First-principles data

Q: What does r2SCAN give for In2HfSiO7 in Cm?
A: The K$_0$ is 132 GPa.

Task: estimate the PET-MAD-S 1.6 (machine-learned potential) result for Y$_3$PtPd$_2$Sn$_3$ in P-62m, no. 189.
Answer: K$_0$ 92 GPa

Task: estimate the HSE06 result for Al$_2$SiSe in I-42d, no. 122.
Answer: K$_0$ 66 GPa

Task: estimate the PBEsol result for LiIn$_2$BiSeS in Imm2, no. 44.
Answer: K$_0$ 33 GPa

Q: What does EAM (force field) give for CoNi3Cu4 in Fmm2?
A: The K$_0$ is 131 GPa.

Q: What does PBEsol give for SrCa2Cu3O6 in C2/m?
A: The K$_0$ is 129 GPa.

Q: What does PET-OMAD-S+D3(BJ) (machine-learned potential) give for CdHg$_2$Se$_3$ in Cmc2$_1$, no. 36?
A: The K$_0$ is 56 GPa.

Q: What does HSE06 give for Y3Au2Al in P4/mmm?
A: The K$_0$ is 79 GPa.

Task: estimate the SevenNet-l3i5 (machine-learned potential) result for IrRh$_4$Al$_5$ in P4/mmm, no. 123.
Answer: K$_0$ 204 GPa

Task: estimate the PET-OMat-S (machine-learned potential) result for Mg$_2$B in P-3m1, no. 164.
Answer: K$_0$ 61 GPa

Q: What does SevenNet-0 (machine-learned potential) give for Pd$_3$NiSb$_8$ in R-3, no. 148?
A: The K$_0$ is 88 GPa.

Q: What does PBEsol give for Na$_2$CdBr$_3$Cl in Amm2, no. 38?
A: The K$_0$ is 16 GPa.

Task: estimate the PBEsol result for Zr$_6$NbBi in Amm2, no. 38.
Answer: K$_0$ 104 GPa

Q: What does PET-OMat-S (machine-learned potential) give for Y$_8$Co$_3$IrPd$_2$ in Pm, no. 6?
A: The K$_0$ is 75 GPa.

Task: estimate the PET-OMat-S (machine-learned potential) result for Pd$_3$PtZnCd in I4/mmm, no. 139.
Answer: K$_0$ 145 GPa

Task: estimate the PBEsol result for TiZnGa in P6$_3$/mmc, no. 194.
Answer: K$_0$ 125 GPa

Q: What does PET-MAD-S 1.6 (machine-learned potential) give for BaAl$_2$Se$_4$ in Cccm, no. 66?
A: The K$_0$ is 30 GPa.

Task: estimate the PET-OMAD-S (machine-learned potential) result for Pd$_6$BC in P312, no. 149.
Answer: K$_0$ 201 GPa

Task: estimate the PBEsol result for Zn$_8$S$_5$Te$_3$ in Cm, no. 8.
Answer: K$_0$ 64 GPa

Task: estimate the PBEsol result for Sr2PdAuZn2 in Pmc21.
Answer: K$_0$ 60 GPa

Q: What does PBEsol give for Zr$_3$CoGe$_2$ in Pnma, no. 62?
A: The K$_0$ is 138 GPa.

Task: estimate the PET-OMat-S (machine-learned potential) result for Nb$_4$Mo$_2$Si$_3$Ge in Amm2, no. 38.
Answer: K$_0$ 194 GPa

Task: estimate the PBEsol result for W3MoCr2 in P4/mmm.
Answer: K$_0$ 300 GPa

Q: What does PBEsol give for RuNiCu2 in R3m?
A: The K$_0$ is 216 GPa.